DFT results

isolated Kr⁰–Xe⁰ atom pair, most stable electronic state found within the spin-unrestricted approach by scalar-relativistic r2SCAN => S² expectation value at an internuclear distance of 0.3 Å 2.01, S² expectation value at an internuclear distance of 0.35 Å 2.01, S² expectation value at an internuclear distance of 0.4 Å 0.00, S² expectation value at an internuclear distance of 0.45 Å 2.00, S² expectation value at an internuclear distance of 0.5 Å 2.01, S² expectation value at an internuclear distance of 0.6 Å 6.02
zinc-blende Ge0.5Si0.5, Er replacing Si, ordered supercell, defect charge +1, Er displaced from the lattice site after relaxation, excluding scattering by free carriers by HSE06 (partly with r2SCAN force constants) + T-matrix and Boltzmann transport (remark: the same calculation in r2SCAN missed its lab check on dopants that give free carriers; rough, as its electronic state depends on the k-points; the real, disordered material conducts heat much less well) => lattice thermal conductivity (LTC) with 1 × 10^17 defects/cm^3 at T = 300 K 130 W m⁻¹ K⁻¹, lattice component of the thermal conductivity at 300 K with 1 × 10¹⁸ defects per cm³ 113 W m⁻¹ K⁻¹, phonon thermal conductivity at 300 K and a defect density of 1 × 10¹⁹ cm⁻³ 70.1 W m⁻¹ K⁻¹, κ_L at 300 K with 1 × 10²⁰ defects/cm³ 26.0 W m⁻¹ K⁻¹
a-InGaZnO4 obtained at a quenching rate of 3 K ps⁻¹, Ga atom (bonded to 5 O; 3.00 Å from the defect) at an O vacancy holding two H (charge 0; as two H on metals; the missing O was bonded to 3 In and 1 Zn; nearest metals Zn at 1.9 Å, In at 2.2 Å, In at 2.2 Å, In at 2.3 Å and Ga at 3.1 Å) by r2SCAN meta-GGA (remark: not checked against measurements; a learned potential made the glass; with the core hole its sign may differ) => initial-state chemical shift of the Ga 1s binding energy from its mean in the defect-free film 0.14 eV, initial-state contribution to the Ga 1s binding energy shift, referenced to the same atom with no defect present 0.16 eV
bare Ir(111) versus amorphous SiO2 with 4.1 OH per nm², initial uptake of RuO4 with no inhibitor, precursor at 10 Pa by transition-state theory on optB88-vdW//r2SCAN+rVV10 (no better than guessing on published processes) (remark: r2SCAN+rVV10 missed its lab check on sticking probabilities; first steps on ideal surfaces, not a film's selectivity; one patch of a glass that a learned potential made; the limits are for a further step that takes 1 s or no time; the slab has a lower form; this approach missed its lab check on selectivity; uptake on Ir(111) may be too high) => log10 uptake-rate ratio, Ir(111) over SiO2, at 150 °C (lower bound) 10.1, log10 uptake-rate ratio, Ir(111) over SiO2, at 250 °C (lower bound) 9.0, log10 uptake-rate ratio, Ir(111) over SiO2, at 350 °C (lower bound) 8.2, upper limit of log10 of the uptake rate on Ir(111) over that on SiO2 at 150 °C 22.2, upper limit of log10 of the uptake rate on Ir(111) over that on SiO2 at 250 °C 21.1, upper limit of log10 of the uptake rate on Ir(111) over that on SiO2 at 350 °C 20.3
alpha-quartz SiO2 (P3_221, No. 154), complex formed by a native O interstitial and As replacing Si, charge 0, spin 1/2, about C1 symmetry, nucleus: As with 5 O at 1.71 to 1.78 Å, part of the defect, 1.72 Å from the atom with the most spin by HSE06 hybrid DFT => quadrupole coupling constant e²qQ/h of ⁷⁵As -53.0 MHz, η_Q 0.37, Voronoi spin population of the atom -0.021 electrons, s-orbital spin population in the atom's PAW sphere -0.007 electrons, p-projected spin magnetization within the atom's PAW sphere -0.015 electrons, d-orbital spin population in the atom's PAW sphere -0.005 electrons
amorphous InGaZnO_x (In/Ga/Zn molar ratio 1/2/1), O atom (neighbours Ga at 1.85 Å (which has 5 O), Ga at 1.86 Å (4 O), Zn at 1.90 Å (4 O)), non-defective cell, melt-quench realization 4, spectrum broadened by 1 eV, photon energies calibrated using the experimental ZnO peak by LAK with a full core hole on r2SCAN geometries (remark: such values missed their lab check; a learned potential made the glass) => oxygen K-edge XAS onset (0.25 Mb cross-section threshold) 532.65 eV, centroid energy of the O K-edge absorption spectrum between 528 and 548 eV 539.06 eV, O K-edge XANES peak energy (peak 1 of 3) 535.3 eV, O K-edge absorption peak energy (2nd of 3 peaks) 537.9 eV, O K-edge XAS peak energy E_peak (3rd of 3) 540.5 eV
the reactant complex of the gas-phase protolysis NbCl5 + N2H4 → Nb(NH2NH)Cl4 + HCl, singlet by ωB97X-D3(BJ) => interatomic distance R(Nb-Cl) for the bond cleaved during the reaction 2.32 Å, Nb-Cl Mayer bond order (bond broken by the reaction) 1.09, interatomic distance R(H-N) for the bond cleaved during the reaction 1.02 Å, H-N Mayer bond order (bond broken by the reaction) 0.98, Nb-N bond distance (bond that forms during the reaction) 2.34 Å, Mayer bond order for the niobium–nitrogen bond established in the course of the reaction 0.52
NO overlayer on Ni(111), in-plane cell area 0.85 nm² by rev-vdW-DF2 (remark: not checked against measurements) => mean energy of adsorption per adsorbed species at 14.2 nm⁻² (more negative = stronger binding, zero = unbound) -2.16 eV, mean energy of adsorption per adsorbed species at 15.3 nm⁻² (more negative = stronger binding, zero = unbound) -2.06 eV
SiH(NMe2)3 adsorbed on bare Ir(111), coverage 0.98 per nm², intact by r2SCAN+rVV10 (remark: at best metastable, as a reacted form is lower in r2SCAN+rVV10) => adsorbate charge state from Bader charge analysis (net charge, electron gain negative) 0.34 e, adsorbate-induced work-function shift, Δφ -1.82 eV
the gas-phase reaction GaMe2(OiPr) → GaMe(OiPr) + Me by PBE0-D3(BJ) => Ga-C bond distance to the departing ligand in the reactant complex 1.953 Å, sum of Wiberg-Mayer bond orders to the leaving ligand 0.87, compliance-based force constant of the bond that breaks 234 N/m, Bader charge of the leaving ligand in the reactant -0.40 e, electronic dissociation energy with fragments kept at their geometries in the reactant 354 kJ/mol
TiSi2 (Fddd, No. 70), randomly distributed O interstitials, defect-to-lattice-site ratio 6.2:100 by DFT (PBEsol) (remark: the interstitials may not be on their most stable site) => typical O–O nearest-neighbor distance 4.22 Å, typical distance d(O–Ti) to the closest Ti atom 2.20 Å, typical distance d(O–Si) to the closest Si atom 1.70 Å, typical Ti–Ti nearest-neighbor distance 3.17 Å, typical distance d(Ti–Si) to the closest Si atom 2.53 Å, typical Si–Si nearest-neighbor distance 2.49 Å
bare Ru(0001), reaction Ru(EtCp)2 → C14H17Ru* + H* (by C-H scission; Ru(EtCp)2 = bis(ethylcyclopentadienyl)ruthenium) at a full inhibitor layer of CF3COOH (bound by CF3COOH → C2O2F3* + ½ H2; 6.3 per nm²), 1.57 nm² cell by r2SCAN+rVV10 (remark: not checked against measurements; from a constrained structure, not a true saddle; the inhibitors move aside, over an unknown barrier) => energy of the transition state with respect to the separated reactants 3.46 eV, E_a from the adsorbed state 4.31 eV, increase in TS energy caused by the inhibitor, relative to the uninhibited surface, each at its best site 5.75 eV
a free-standing (001) film of 6 cation layers cut from tetragonal (P42/nmc) HfO2, indexed on a 3.6 × 3.6 × 5.2 Å cell, with 2 NH3 taken up on each face per 25 Å² cell by HSE06 on r2SCAN+rVV10 geometries (remark: this method missed its lab check; it may have no barrier to the lower form; sensitive to the arrangement of H; only metastable; the k-mesh can miss a band edge) => IE from the bulk valence band edge (two-face mean) 5.29 eV
wurtzite AlN with 25% In on the cation sublattice, the In atoms occupying only every other basal plane, Al36In12N48 supercell, zero stress by r2SCAN meta-GGA (remark: not checked against measurements) => a-axis lattice constant 3.210 Å, lattice constant c 5.200 Å
wurtzite AlN with Y on 33.3% of the cation sites, (0001) film at +2% biaxial strain, one quasi-random Al32Y16N48 cell, single domain by DFT (PBEsol) (remark: not checked against measurements) => elastic stiffness constant C11 232 GPa, elastic stiffness constant C12 119 GPa, elastic stiffness constant C13 113 GPa, elastic stiffness constant C33 189 GPa, elastic stiffness constant C44 85 GPa
amorphous gallium-zinc oxide (5:1 Ga:Zn), Ga atom (neighbours O at 1.79, 1.83, 1.91 and 1.91 Å; nearest metal Ga at 2.99 Å; 2.95 Å from the defect) at interstitial H (charge 0; as H on metal; nearest metals Zn at 1.9 Å, Ga at 2.2 Å, Ga at 2.8 Å, Ga at 2.9 Å and Ga at 3.0 Å) by HSE06 on r2SCAN geometries (remark: a learned potential made the glass; this form is never the stable one in HSE06) => s-orbital spin population in the atom's PAW sphere -0.001 electrons, p-projected spin density integrated over the atomic PAW sphere -0.002 electrons, d-orbital spin population in the atom's PAW sphere 0.000 electrons
polar orthorhombic (Pca21) ZrO2 with Ce on 12.5% of the cation sites, with the dopants clustered on neighbouring sites, stress-free, Zr28Ce4O64 cell, single domain, axis 1 the long one and 3 along the polarization as counted from fluorite by DFT-LDA (remark: not checked against measurements) => elastic stiffness constant C44 80 GPa, elastic stiffness constant C55 81 GPa, elastic stiffness constant C66 114 GPa
amorphous indium-zinc oxide (2:1 In:Zn), In atom (neighbours O at 2.03, 2.05, 2.09, 2.18 and 2.30 Å; nearest metal In at 3.13 Å; 3.71 Å from the defect) at an O vacancy (charge +1; the missing O was bonded to 1 In and 2 Zn; nearest metals Zn at 1.8 Å, In at 2.1 Å, Zn at 2.5 Å, In at 3.5 Å and In at 3.5 Å) by r2SCAN meta-GGA (remark: a learned potential made the glass; this form is never the stable one in HSE06) => s-orbital spin population in the atom's PAW sphere -0.001 electrons, p-projected spin density integrated over the atomic PAW sphere -0.001 electrons, d-orbital spin population in the atom's PAW sphere 0.000 electrons
gas-phase dissociation InMe2(SiCl3)⁻ → InMe(SiCl3)⁻ + CH3 by ωB97M-V//ωB97X-D3(BJ) (remark: not checked against measurements) => 0 K dissociation energy 1.53 eV
SiOCN glass (H atomic fraction 11%, model stoichiometry Si40O40N18C10H14), reaction Si-N + NH3 → Si-NH2 + H-N of one molecule with one Si-N bond, at one 1.77 Å bond picked as typical, with the attacked Si bonded to 1 O, 2 N and 1 C, and the leaving N to 3 Si at angles of 107° and 122° to the bond, at the transition state by r2SCAN+rVV10 (remark: the glass is a bond-switching model; leaves out any barrier to the bond's final parting) => net charge on the attacked Si by Bader partitioning 3.02 e, net Bader charge on the departing N -2.15 e, q_Bader(N of the molecule) -1.49 e, Bader charge of the transferred hydrogen 0.51 e
amorphous indium-zinc oxide (1:1 In:Zn), O atom (bonded to 3 In and 1 Zn at 2.09 to 2.22 Å), quenched structure 4, no defects by r2SCAN with semicore states (remark: such values missed their lab check; a learned potential made the glass) => ¹⁷O quadrupole coupling C_Q (eQV_zz/h) -2.04 MHz
solid Ti(C5H12N3)2(C5H5)Cl (C5H12N3 has SMILES CN(C)C(=[N-])N(C)C), molecular crystal, space group P21/c, 4 formula units per primitive cell by rev-vdW-DF2 => ρ 1.372 g/cm3, unique-axis cell parameter 13.687 Å
gaseous WF4(NHMe), name: tetrafluoro(methylamido)tungsten by ωB97M-V//ωB97X-D3(BJ) (remark: not checked against measurements) => AIE 8.32 eV
a free-standing (001) film of 6 cation layers cut from polar orthorhombic (Pca21) ZrO2, polar axis c, with 2 × (O added as a peroxide) on each face per 27 Å² cell, faces named by its polarization as cut by r2SCAN on r2SCAN+rVV10 geometries (remark: not checked against measurements; the film left that phase as it relaxed, and what it became depends on the search; rough, as the bare film leaves this phase) => oxygen adsorption energy E_ads per adatom in the peroxo configuration, with respect to the clean film and O2 (exothermic if negative) 0.187 eV